Simulation summary

| Formula | Space group | Method | Lattice constant a [Å] | Lattice constant c [Å] |
|---|---|---|---|---|
| Ag9Al2Sn | P4/mmm | DFT (PBEsol) | 4.085 | 12.14 |